## TaW2 (space group Fmmm), (100) surface, 8.0 Å film
DFT (PBEsol) results
calculated electronic band gap: 0.00 eV

## IrO2 (space group P42/mnm), (001) surface, 8.0 Å film
DFT (PBE) results
surface energy: 2.47 J/m²

## GeMg<sub>2</sub>Se<sub>3</sub> (11-20) (space group P-3m1, No. 164), 7.9 Å thin film
DFT (PBE) results
surface energy: 0.39 J/m²

## In2Ga4P3As3 (space group Cm)
DFT (PBEsol) results
CBM effective mass: 0.05 mₑ

## Ba<sub>3</sub>SrMo<sub>4</sub>O<sub>16</sub> (space group P1, No. 1), V<sub>O</sub><sup>×</sup> defect (site 2 of 16), 24-atom simulation cell
DFT (PBEsol) results
average displacement of first-nearest-neighbor atoms away from the defect site: 0.057 angstrom
largest host-atom relaxation distance: 0.253 angstrom

## Zr<sub>3</sub>CN<sub>2</sub> (space group Immm, No. 71)
DFT (PBEsol) results
unit-cell edge length a: 3.248 angstrom
unit-cell parameter b: 4.587 angstrom
unit cell dimension c: 9.749 angstrom
crystallographic density D<sub>x</sub>: 7.172 g/cm³
mean distance to the closest neighbouring atom: 2.288 angstrom
min. internuclear distance: 2.287 angstrom

## PtPI (space group P3m1, No. 156), 2D slab, layer count 2
DFT-LDA results
remark: doubtful
work function Φ: 4.25 eV

## Y2HfSiO7 (space group Cm), (010) surface, 9.2 Å film
DFT (PBEsol) results
conduction band minimum below the vacuum level: 1.80 eV

## PbCl<sub>2</sub> (space group Fm-3m, No. 225), V<sub>Cl</sub><sup>×</sup> defect, 24-atom simulation cell
r2SCAN meta-GGA results
average displacement of first-nearest-neighbor atoms away from the defect site: -0.009 angstrom
largest host-atom relaxation distance: 0.040 angstrom

## ScInN<sub>2</sub> (space group R-3m, No. 166), V<sub>Sc</sub><sup>×</sup> defect, 28-atom simulation cell
DFT (PBEsol) results
calculated widest band gap in the vicinity of the Fermi level: 2.268 eV
calculated ε(lowest unoccupied) − ε(highest occupied): 0.000 eV

## LaYH6O6 (space group P-6)
DFT (PBEsol) results
heat of formation: -2.03 eV per atom

## TiSiO4 (space group Cmmm), (100) surface, 12.5 Å film
DFT (PBEsol) results
surface energy: 0.79 J/m²